{"formula": "Mo1 O24 Pb8 Zr7", "sg": "Pm3̄m", "xc": "r2SCANh", "calculated bandgap [eV]": 1.33}
{"formula": "Be1 Cu2 Sn1 Te4", "sg": "I4̄2m", "xc": "DFT-r2SCAN", "average volume per atom [Å3/atom]": 27.0}
{"formula": "Ga3 Rh1 Y4", "sg": "Pmm2", "xc": "DFT-r2SCAN", "remark": "the magnetic order is undecided", "net magnetic moment μ [μB per atom]": 0.10}
{"formula": "zinc silicate-III", "xc": "HSE06 with spin-orbit coupling where it matters, over all directions", "CBM effective mass [m₀]": 0.40}
{"formula": "Ga1 Hf1 Rh1", "sg": "Pnma", "xc": "DFT-r2SCAN", "formation energy [eV/atom]": -0.84}
{"formula": "Bi2 Ca1", "sg": "C2/m", "xc": "r2SCAN+rVV10", "crystal density [g cm⁻³]": 7.53, "formation energy ΔEcp relative to the most competing phases [meV atom⁻¹]": 117, "cohesive energy per atom [eV/atom]": 2.96, "density of states at the Fermi level [per eV per atom]": 0.35}
{"formula": "Ba2 S3", "sg": "I4₁md", "xc": "HSEsol", "average volume per atom [Å3/atom]": 27.8}
{"formula": "Hg1 In8 P8 S8 Zn7", "sg": "P1", "xc": "DFT-HSE06", "average volume per atom [Å3/atom]": 23.4}
{"formula": "Al1 P1 S1 Zn1", "sg": "R3m", "xc": "r2SCAN+rVV10", "shear modulus μ [GPa]": 44, "Young's modulus E [GPa]": 112}
{"formula": "spinel Cu2GeO4", "sg": "I41/amd", "xc": "r2SCAN+U", "formation energy [eV/atom]": -1.27}
{"formula": "Al1 Fe2 Mo1", "sg": "Fm3̄m", "xc": "DFT-r2SCAN", "largest atom-resolved magnetic moment [Bohr magnetons]": 2.23, "saturation magnetic polarisation Js [T]": 0.00, "Fermi-level spin polarization magnitude [%]": 0.00, "energy advantage of parallel spin alignment over the best alternative arrangement [meV per magnetic atom]": -260}
{"formula": "Sc2Au", "sg": "Pnma", "case": "(013) surface", "xc": "DFT-PBEsol", "surface energy [J/m2]": 1.54}
{"formula": "Cu1 N32 Ta15 Zn8", "sg": "C2", "xc": "DFT-r2SCAN", "shear modulus μ [GPa]": 89, "Young's modulus E [GPa]": 231}
{"formula": "B1 Fe1 Nb1(101̄0)", "sg": "P6̄2m", "xc": "DFT-r2SCAN", "surface energy [J/m2]": 3.38}
{"formula": "Ag3 Ir4 Li1 O32 S8", "sg": "C2/m", "xc": "DFT-HSE06", "net magnetic moment μ [μB per atom]": 0.00}
{"formula": "Ge6 Hf1 Mn6(101̄1)", "sg": "P6/mmm", "xc": "RPBE", "vacuum work function [eV]": 4.37}
{"formula": "Ba4 O12 Pt1 Ti3", "sg": "P3m1", "xc": "DFT-r2SCAN", "net magnetic moment μ [μB per atom]": 0.00}
{"formula": "Al1 As3 Ba3", "sg": "Cmce", "xc": "DFT-r2SCAN", "net magnetic moment μ [μB per atom]": 0.00}
{"formula": "Sr2IrSi", "sg": "R3m", "xc": "DFT-r2SCAN", "formation energy [eV/atom]": -0.62}
{"formula": "Pt2 Sc1", "sg": "I4₁/amd", "case": "C interstitial defect", "xc": "DFT-r2SCAN", "binding energy (BE) of one additional C atom [eV]": -2.50, "volume change on inserting one C atom [Å^3]": 9.7, "change in total magnetic moment of the cell on adding one C atom [Bohr magnetons]": 0.00}
{"formula": "quadruple perovskite NaMn₇O₁₂", "sg": "Im3̄", "xc": "DFT-r2SCAN", "formation energy [eV/atom]": -2.07}
{"formula": "Ag1 Cd1 In1 S3(110)", "sg": "I4̄2d", "xc": "r2SCAN+rVV10", "IP [eV]": 6.12}
{"formula": "B2 Ti1 V1", "sg": "Amm2", "xc": "DFT-r2SCAN", "crystal density [g cm⁻³]": 5.14, "cohesive energy per atom [eV/atom]": 6.33, "density of states at the Fermi level [per eV per atom]": 0.469}
{"formula": "LaAl2Ge2", "sg": "P-3m1", "case": "(10-12) surface", "xc": "DFT-r2SCAN", "surface energy [J/m2]": 0.77}
{"formula": "SbAsSe3", "sg": "Pnma", "case": "(001) surface", "xc": "r2SCAN+rVV10", "IP [eV]": 5.32}
{"formula": "Cu1 Gd1 Ir1", "sg": "Pnma", "xc": "DFT-r2SCAN", "K0 [GPa]": 129}
{"formula": "BaHf(BO3)2", "sg": "R-3", "case": "(10-17) surface", "xc": "DFT-r2SCAN", "surface energy [J/m2]": 0.79}
{"formula": "C2 O1 Zr6(112)", "sg": "Pnnm", "xc": "DFT-r2SCAN", "surface energy [J/m2]": 1.98}
{"formula": "Al2 S1 Se2", "sg": "Cc", "xc": "the study of doping limits (r2SCAN+rVV10, against HSE06's band edges)", "p-type dopability limit above the valence band edge [eV]": 0.50, "n-type Fermi-level pinning position below the conduction band edge [eV]": 0.58}
{"formula": "SrZnSnSe4", "sg": "Fdd2", "case": "(010) surface", "xc": "r2SCAN+rVV10", "surface energy [J/m2]": 0.63}
{"formula": "Ag1 In3 Sb2 Te2", "sg": "P4̄m2", "xc": "r2SCAN+rVV10", "average volume per atom [Å3/atom]": 34.1}
{"formula": "Au1 Hf2 Sb3", "sg": "P4̄m2", "xc": "DFT-r2SCAN", "elongation of the crystal's equilibrium form": 1, "equilibrium crystal shape (ECS) flatness": 1.12, "⟨γ⟩_Wulff [J/m2]": 0.89, "E_f of a 5 nm nanoparticle [eV/atom]": -0.305, "ECS sphericity": 0.91}